Within r2SCAN+SOC, Li₂HgSiS₂Se₂ [Fmm2] is found to have a mean electron mass of 0.23 m_e.
Na₂LaBiS₄ [P2/m] was studied in HSE06 (remark: doubtful), where its mean electron mass equals 0.38 m_e.
Within r2SCAN, Na₃VS₂Se₂ [Fmm2] is found to have a mean electron mass of 1.07 m_e.
Within TASK, NaGaS₂ [P-3m1] is found to have a mean electron mass of 0.49 m_e.
Within r2SCAN, Cs3Ag2Cl2Br3 [I4/mmm] is found to have a mean electron mass of 0.40 m_e.
Within mTASK, Rb₂SnCl₂Br₄ [C2/m] is found to have a mean electron mass of 0.66 m_e.
BaZrS₃ (barium zirconium sulfide) [C2/m] was studied in M11-L, where its mean electron mass equals 0.40 m_e.
Fr₂YInI₆ [Fm-3m] was studied in r2SCAN, where its mean electron mass equals 0.58 m_e.
LiCdBiF6 [P3] was studied in AM05, where its mean electron mass equals 1.06 m_e.
Within TASK, KLiHgS₂ [I-4m2] is found to have a mean electron mass of 0.36 m_e.
Within r2SCAN, ordered Cd₀.₂Mg₀.₈S₀.₈Se₀.₂ [R3m] is found to have a mean electron mass of 0.25 m_e.
Within HISS, KGaGeSe2S2 [C2] is found to have a mean electron mass of 0.43 m_e.
Sr4PbSe5 [I4/m] was studied in PBEsol (remark: doubtful: two programs disagree under PBEsol), where its mean electron mass equals 0.24 m_e.
Within PBEsol, Ge₃S₂BrCl [Cm] is found to have a mean electron mass of 0.25 m_e.
Within PBEsol, Zn₃NF₃ [Pm-3m] is found to have a mean electron mass of 0.26 m_e.
Within MVS, ordered In₀.₆Al₀.₄P [Imm2] is found to have a mean electron mass of 0.34 m_e.